Calculated properties

With DD-r2SCAN, we obtain for a defect pair of a B atom occupying a Be lattice site and a F atom occupying an O lattice site in wurtzite beryllia in P63mc, no. 186 (in its lowest form at each charge) (remark: not checked against measurements) a transition level ε(−/0) measured from the VBM of 8.93 eV, a pressure derivative of the (0/-1) level position above the valence-band maximum of 34 meV/GPa and a d(EC − ET)/dp, 0/-1 level of 17 meV/GPa.
With r2SCAN on r2SCAN+rVV10 geometries, we obtain for the reaction Si-Si + HCl → Si-Cl + H-Si of one molecule with one Si-Si bond in Si52N56H16 supercell representing Si-rich amorphous SiN:H with 13 at% H (at one 2.28 Å bond picked as typical, with the attacked Si bonded to 2 N and 2 Si, and the leaving Si to 2 N and 2 Si at angles of 86°, 102° and 119° to the bond) (remark: the same calculation in r2SCAN+rVV10 missed its lab check on reaction energies; the glass is a bond-switching model; other bonds change too; the attacked bond doesn't fully break) an overall reaction energy from the free gas molecule and guest-free glass to the product (negative if downhill) of 1.00 eV.
With LAK on r2SCAN geometries, we obtain for an In atom (bonded to 6 O; 3.00 Å from the defect) at interstitial H (charge +1; as a hydroxyl; nearest metals In at 2.3 Å, In at 2.5 Å, In at 2.8 Å, In at 2.8 Å and In at 2.8 Å) in amorphous In-Ga oxide (In:Ga = 2:1) (remark: such values missed their lab check, which had only other elements; a learned potential made the glass) a ¹¹⁵In nuclear quadrupole coupling constant (C_Q) of 189 MHz.
With r2SCAN ΔSCF on r2SCAN+rVV10 geometries, we obtain for a C atom (in C9H24HfN3; bonded to 3 H and N; one of 3 alike) of the adsorbed product of the step O-H* + Hf(NEtMe)4 → O-Hf(NEtMe)3* + HNEtMe on hydroxylated m-ZrO2(-111) with 2.3 terminal OH, 2.3 bridging OH and 2.3 H2O per nm² (coverage 0.75 per nm²) (remark: its lab check passed, but had no case like this; the product may have lower forms) a C 1s BE (vs. E_vac of the adsorbate-free surface, one-point calibration to experiment) of 290.07 eV.
With r2SCAN, we obtain for a Si dangling bond (backed by two Si and one Ge, a centre of the Pb family) near the interface of SiO2/Si0.5Ge0.5(001) interface with the Si0.5Ge0.5 strained to Si (0.9 Å into the Si0.5Ge0.5 from interface 1, total charge 0, reaction: Si• + HF → Si-F + H) (remark: one path at one site in one model; the released atom ends up bonded, not free; an end point may not be fully relaxed; the path dips below its end; not checked against measurements) a FS energy referenced to the separated reactants, neutral dangling bond and gas-phase HF of -0.38 eV.
Calculations on a Ga atom (with a share of the trapped electrons; neighbours O at 1.86, 1.91 and 1.95 Å; nearest metal Ga at 2.54 Å; 1.65 Å from the defect) at an O vacancy holding one H (charge -1; as H on metal; the missing O was bonded to 1 In and 2 Ga; nearest metals Ga at 1.7 Å, Ga at 1.8 Å, In at 2.4 Å, Zn at 2.8 Å and Zn at 3.2 Å) in amorphous InGaZnO4 with HSE06 ΔSCF on r2SCAN geometries (remark: not checked against measurements; a learned potential made the glass; metals trap two of the electrons, and in HSE06 such forms are almost never as stable as charge +1; without the cell's charged background, about 0.2 eV higher per unit of positive charge) yield a Ga 2p core-level shift (CLS) from the mean Ga binding energy in the pristine film of -0.75 eV.
With r2SCAN on HSE06 geometries, we obtain for Zn on Al's site next to interstitial H in wurtzite AlN in P63mc (charge +1, spin 1/2, about Cs symmetry, nucleus: Al with 4 N at 1.87 to 1.90 Å, 1.9 Å from the atom with the most spin, mean of 2 alike) (remark: the isotropic part lacks core polarization) an isotropic ²⁷Al HFCC of -19.3 MHz and a ²⁷Al anisotropic hyperfine constant b (A∥ = a + 2b) of 0.54 MHz.
Calculations on a defect pair of a C atom occupying an O lattice site and a Si atom occupying a Ga lattice site in beta-gallium(III) oxide (charge 0, spin 1/2, on the Ga site with 4 O at a mean 1.84 Å and the O site with 3 Ga at a mean 1.87 Å, about C1 symmetry, nucleus: Ga with 3 O at 1.86 to 1.91 Å and 1 C at 1.89 Å, 1.89 Å from the atom with the most spin) with PBEsol on HSE06 geometries yield a ⁶⁹Ga quadrupole coupling constant of -39.9 MHz and an integrated spin magnetization in the atom's Voronoi volume of 0.011 electrons.
With ωB97M-V/SMD//B3LYP-D4, we obtain for the third intermediate in the aqueous cleavage of the Si-O bond of Si(OH)F2-OSiH3 (a cluster model of SiO2) by acid hydrolysis with H3O⁺ (4 further explicit waters, etchant at 1 mol/L, associative path; at this point: adduct) a WBI of the Si–O bond to the leaving group of 0.41, a partial charge on the central Si from IAO population analysis of 1.99 e and an intrinsic atomic orbital (IAO) charge of the departing oxygen of -0.85 e.
Calculations on a Ga atom (bonded to 4 O; to 5 O without the defect; 2.34 Å from the defect) at an O vacancy with one H 2.8 Å away (charge -1; as H on metal; the missing O was bonded to 3 Ga; the metals nearest to the vacant site are Ga at 1.5 Å, Ga at 1.6 Å, Ga at 2.3 Å, Ga at 2.9 Å and Ga at 3.1 Å) in amorphous gallium zinc oxide with an atomic Ga:Zn ratio of 5:1 with r2SCAN (remark: not checked against measurements; a learned potential made the glass; metals trap two of the electrons; without the cell's charged background, about 0.2 eV higher per unit of positive charge; with the core hole its sign may differ) yield an initial-state Ga 1s core-level binding energy shift relative to the Ga average in the defect-free film of 0.04 eV and an initial-state ΔBE(Ga 1s) vs. the same atom without the defect of 0.18 eV.
Calculations on a defect pair of a La atom occupying a Hf lattice site and a N atom occupying an O lattice site in HfZrO4 (HZO) in Pc, no. 7 (polar orthorhombic phase, Hf and Zr in alternate (001) planes, charge +2, on the O site with 2 Hf at 2.12 to 2.24 Å and 2 Zr at 2.15 to 2.26 Å, atom: Hf with 7 O at 1.96 to 2.80 Å and 1 N at 2.13 Å, 2.1 Å from the defect) with r2SCAN ΔSCF (remark: such values missed their lab check, which had only other elements; the frozen core may make Hf's shifts 10 to 20% too large) yield a Hf 4f core-level binding energy shift from the defect-free crystal of 0.01 eV, an initial-state term of ΔEB(Hf 4f) (defective minus perfect crystal) of 0.07 eV and a screening contribution to the Hf 4f binding-energy shift with respect to the pristine crystal of -0.06 eV.
Calculations on the band of the antisymmetric N-H stretch of NH2 bonded to two Mo (one mode per cell) at the reacting site after the step NH3 → NH2* + H* (NH3 dissociates at a bond to H) on clean Mo(110) surface (1.1 nm² cell) with PBEsol (remark: not checked against measurements; the product may have lower forms) yield an IR intensity per cell from the dynamic dipole normal to the surface of 0.1 km/mol.
With r2SCAN with HSE06 band edges, we obtain for La on Ga's site in Ga3AlP4 in P-43m (an ordered alloy) (remark: not converged with the cell's size; less sure for a partly filled d or f shell; a charge may not be stable) a transition level ε(0/+) measured from the VBM of 0.04 eV and a transition level ε(0/+) measured down from the CBM of 2.24 eV.
With B2GP-PLYP-D3(BJ)//ωB97X-D3(BJ), we obtain for gaseous AlMe2(NC4H8) (name: dimethyl(pyrrolidino)aluminium) (remark: not checked against measurements) an ionization energy (adiabatic) of 7.44 eV.
Calculations on an In atom (bonded to 6 O; 3.91 Å from the defect) at an O vacancy holding two H (charge +2; as one H on metal and a hydroxyl; the missing O was bonded to 2 In and 2 Zn; nearest metals In at 2.1 Å, In at 2.2 Å, Zn at 2.6 Å, Zn at 3.1 Å and Zn at 3.2 Å) in amorphous indium gallium zinc oxide with an atomic ratio of In:Ga:Zn = 2:1:3 with r2SCAN (remark: not checked against measurements; a learned potential made the glass; without the cell's charged background, about 0.2 eV higher per unit of positive charge; with the core hole its sign may differ) yield an initial-state In 1s core-level binding energy shift relative to the In average in the defect-free film of 0.38 eV and an initial-state ΔBE(In 1s) vs. the same atom without the defect of 0.08 eV.
With optB88-vdW//rev-vdW-DF2, we obtain for adsorbed SiH3 on Si-terminated Mo3Si(110) carrying 8.9 pre-adsorbed Cl per nm² (1.35 nm² cell) (remark: the same calculation in rev-vdW-DF2 missed its lab check on clean surfaces; the layer rearranges into a higher form than its reference, and a lower one may exist) an energy of formation from SiH4(g) and H2(g) of 0.71 eV and a change in adsorption energy relative to the clean surface (positive = weaker binding) of 1.69 eV.
Calculations on a C atom (bonded to 3 H and N) of intact adsorbed HNEtMe on bare Rh(111) (coverage 1.01 per nm²) with PBEsol ΔSCF on r2SCAN+rVV10 geometries (remark: its lab check passed, but had no case like this) yield a BE(C 1s) relative to the Fermi edge with single-line experimental calibration of 285.41 eV.
With ωB97X-D3(BJ), we obtain for the transition state of the gas-phase protolysis Pt(CH3)(cod)F + HF → Pt(cod)F2 + CH4 (singlet path; cod: 1,5-cyclooctadiene) an imaginary-mode wavenumber (magnitude) of 990 cm^-1 and a net Hirshfeld charge on the first reactant moiety of 0.32 e.
With HSE06 ΔSCF on r2SCAN+rVV10 geometries, we obtain for a surface In atom (bonded to 5 O; 1.5 Å below the adsorbate-free surface's top heavy atom) beside the adsorbed product of the step O-GaEt2* + H2O → O-GaEt(OH)* + C2H6 (earlier: GaEt3 binds at O-H and loses Et as C2H6) on In2O3(111) (bixbyite, hydroxylated, bridging OH: 3.4 nm⁻²) (coverage 0.56 per nm²) (remark: its lab check passed, but had no case like this; its calibration, in a metal, may not carry over; the product may have lower forms) an In 3d5/2 BE (vs. E_vac of the adsorbate-free surface, one-point calibration to experiment) of 448.82 eV.
Calculations on dissociation of adsorbed MoO2 into MoO* and O* on Si-terminated Mo5Si3(110) with r2SCAN+rVV10//rev-vdW-DF2 (remark: this method puts whole depositions too far uphill) yield a ΔE_rxn (species adsorbed separately) of -0.25 eV.
Calculations on gaseous AlOF2 (name: difluorooxoaluminium) with binary-encounter-Bethe (BEB) theory on G0W0 levels//ωB97X-D3(BJ) (remark: not checked against measurements) yield a σ_ion (total, electron impact, 15 eV) of 0.0798 Å², a σ_ion (total, electron impact, 20 eV) of 1.01 Å², a σ_ion (total, electron impact, 30 eV) of 2.87 Å², a σ_ion (total, electron impact, 50 eV) of 4.84 Å², a σ_ion (total, electron impact, 70 eV) of 5.62 Å² and a σ_ion (total, electron impact, 100 eV) of 5.93 Å².
With r2SCAN ΔSCF on r2SCAN+rVV10 geometries, we obtain for an N atom (in C6H18N3Sn; bonded to 2 C and Sn, and to In of the surface; one of 2 alike) of reacted Sn(NMe2)4 (split into C6H18N3Sn (on In) and C2H6N (on P)) on bare (110) face of InP (coverage 0.68 per nm²) (remark: not checked against measurements; other products may be lower) a XPS chemical shift of N 1s relative to nitrogen bonded to 2 C and Sn in gaseous tetrakis(dimethylamino)tin of -0.41 eV, a N 1s XPS binding energy shift due to initial-state effects, relative to N attached to 2 C and Sn in tetrakis(dimethylamino)tin (TDMASn) vapor of 1.42 eV and a screening contribution to the N 1s binding-energy shift relative to N bonded to 2 C and Sn in tetrakis(dimethylamido)tin vapour of -1.83 eV.
With r2SCAN on r2SCAN+rVV10 geometries, we obtain for a surface C atom (bonded to 3 H, and to C of the adsorbate; 0.1 Å below the adsorbate-free surface's top heavy atom) beside reacted COS (turned into C2H3OS (with CH3 from the slab, on Si)) on α-cristobalite SiO2(101) with 2.4 OSiMe3 and 2.4 OH per nm² (coverage 0.61 per nm²) (remark: one of several forms of this termination; other products may be lower) a ground-state q_Bader(C) of 0.04 e and a Bader charge of C with the core hole (hole charge included) of -1.11 e.
With r2SCAN, we obtain for a Zn atom (bonded to 4 O; 3.06 Å from the defect) at interstitial H (charge +1; as a hydroxyl; nearest metals Ga at 2.4 Å, Ga at 2.4 Å, Zn at 2.4 Å, Ga at 2.8 Å and Zn at 3.1 Å) in amorphous indium gallium zinc oxide with an atomic ratio of In:Ga:Zn = 1:4:1 (remark: not checked against measurements; a learned potential made the glass; without the cell's charged background, about 0.2 eV higher per unit of positive charge; with the core hole its sign may differ) an initial-state Zn 1s core-level binding energy shift relative to the Zn average in the defect-free film of 0.12 eV and an initial-state ΔBE(Zn 1s) vs. the same atom without the defect of 0.07 eV.
With transition-state theory on r2SCAN+rVV10, we obtain for the reaction F* + H* → HF(g) (recombinative desorption) at the two atoms of one dimer (C-F and C-H) on diamond(001)-2×1 with the rest of the surface covered by H (1.01 nm² cell) (remark: this method missed its lab check on barriers) a log10(k/s⁻¹) at 700 °C of -2.0, a log10(k/s⁻¹) at 900 °C of 0.9 and a log10(k/s⁻¹) at 1100 °C of 3.0.
With HSE06, we obtain for a defect pair of a C atom occupying an O lattice site and a Ca atom occupying an Al lattice site in alpha-aluminum oxide in R-3c, no. 167 (charge 0, spin 1/2, about C1 symmetry, nucleus: Ca with 5 O at 2.10 to 2.48 Å and 1 C at 2.31 Å, part of the defect, 2.31 Å from the atom with the most spin) (remark: this charge is never the stable one) a ⁴³Ca quadrupolar coupling constant CQ of -5.33 MHz, a η_EFG of 0.14, an integrated spin magnetization in the atom's Voronoi volume of 0.007 electrons, a spin-up minus spin-down s occupation in the atom's PAW sphere of -0.001 electrons and a d-orbital spin population in the atom's PAW sphere of 0.003 electrons.
Calculations on the reaction ZrCp(NMe2)3 → Zr(C5H5)(NMe2)2* + NMe2* (dissociative adsorption) on bare Si(100)-p(2×2) with buckled dimers (1.18 nm² cell) with rev-vdW-DF2//r2SCAN+rVV10 (remark: r2SCAN+rVV10 missed its lab check on barriers; crowded by its periodic images) yield an activation energy Ea measured from the adsorbed state of 0.46 eV, a transition-state energy relative to the separated reactants of -2.85 eV and a backward energy barrier of 0.78 eV.
With r2SCAN+rVV10, we obtain for the band of the S-H stretch of SH bonded to Ge and Hf (one mode per cell) at the reacting site after the step S-H* + HfCl4 → S-HfCl3* + HCl on germanium (100)-(2×1) surface with one SH group and one hydrogen atom per dimer and the groups lined up on one side of the row (1.3 nm² cell) (remark: the product may have lower forms) a harmonic frequency ω of 2635 cm^-1, an anharmonic frequency (Morse estimate) of 2527 cm^-1 and a harmonic wavenumber ν̃ of the deuterated analogue (D instead of H) of 1892 cm^-1.
With r2SCAN ΔSCF on HSE06 geometries, we obtain for a C atom (bonded to 3 Si at 1.79 to 1.80 Å; 2.1 Å from the defect's centre; 3.6 Å into the 4H-SiC from the interface) at a Si vacancy (charge -2; spin moment 2 μB; 5.3 Å into the 4H-SiC from the interface) in a stack of SiO2 on 4H-SiC(11-20) (remark: atoms' shifts narrowly missed their lab check; one small model of the interface; the mean of any spin-split line) a ΔBE(C 1s) vs. the interior average of defect-free 4H-SiC of -2.50 eV.
With HSE06-D3//r2SCAN+rVV10, we obtain for SiMe3(NHSiMe3) adsorbed on bare hexagonal La2O3(0001) (coverage 0.83 per nm², intact) (remark: not checked against measurements) an adsorption energy E_ads (negative = exothermic) of -1.22 eV.
Calculations on a Co atom occupying a Ta lattice site in B-tantala with HSE06 (remark: this method missed its lab check on levels) yield an emission bandwidth at 300 K for hole capture by a center of charge -3 of 0.67 eV.
Calculations on 2H-WSe2 (P63/mmc) with Br on 1.56% of the Se sites (5.0×10²⁰ cm⁻³) (bulk layered crystal, periodic array of neutral dopants, at the undoped r2SCAN+rVV10 lattice, no spin-orbit coupling) with r2SCAN on r2SCAN+rVV10 geometries (remark: the same calculation in HSE06 missed its lab check) yield a rigid-band electron optical effective mass of the undoped host at equal carrier density of 0.563 mₑ and an unscreened plasma frequency ħω_p (rigid-band model of the undoped host, same electron density) of 1.11 eV.